Within PBE0-D3(BJ)//ωB97X-D3(BJ), the gas-phase ion-pair formation e⁻ + Al(iPr) → Al⁺ + iPr⁻ + e⁻ (remark: not checked against measurements) is found to have a thermodynamic energy threshold E_thr at 0 K of 8.91 eV. Within r2SCAN meta-GGA, an O atom (bonded to 1 In and 2 Ga; 3.04 Å from the defect) at interstitial H (charge -1; as H on metal; nearest metals In at 1.8 Å, Zn at 2.2 Å, Zn at 2.9 Å, Zn at 2.9 Å and Ga at 3.1 Å) in amorphous oxide with a metal composition of In:Ga:Zn = 1:3:2 (remark: not checked against measurements; a learned potential made the glass; usually not the lowest form at this charge; includes a lasting rearrangement of the glass; without the cell's charged background, about 0.2 eV higher per unit of positive charge; with the core hole its sign may differ) is found to have an initial-state ΔBE(O 1s) vs. the O mean in the defect-free film of 0.39 eV and an initial-state O 1s core-level binding energy shift relative to the same atom in the defect-free structure of -0.10 eV. Within ωB97M-V//ωB97X-D3(BJ), formation of a rearranged Mo(O)HCl⁺ ion via e⁻ + MoO2HCl → Mo(O)HCl⁺ + O + 2e⁻ in the gas phase (remark: not checked against measurements; unsure, as CCSD(T) disagrees) is found to have a thermodynamic energy threshold E_thr at 0 K of 14.50 eV. the second transition state in the aqueous cleavage of the Si-O bond of Si(OH)2-O in the ring Si(OH)2O(SiH2O)3 (a cluster model of SiO2) by HF2⁻ (3 further explicit waters, etchant at 1 mol/L, associative path; at this point: Si-O breaks and H transfer) was studied in ωB97M-V/SMD//B3LYP-D4, where its bond order (Wiberg) of the Si–O linkage to the departing fragment equals 0.38, its IAO-derived charge of the silicon center equals 1.91 e and its net atomic charge of the leaving O from IAO population analysis equals -0.92 e.